First-principles data

formula	symmetry	functional	remark	alloy formation enthalpy from the Ima2 parent compounds CuC4N3 and AuC4N3 [meV atom⁻¹]
monoclinic CuAuC8N6	#8	HSE06+D3	doubtful: the cell and its end members may not have kept one structure	25.64